DFT results

Compound; Space group; Case; Method; Remark; ΔE_sub [eV]
FKO6Te3; R-3; K-site Rb, 1 in 4; PET-OMat-S+D3(BJ) (machine-learned potential); -; 0.08
NbRuCoAg; Pmmm; Au substituting for Co, 1 in 8; optB88-vdW; doubtful: it includes the strain energy of another functional's geometry; -0.09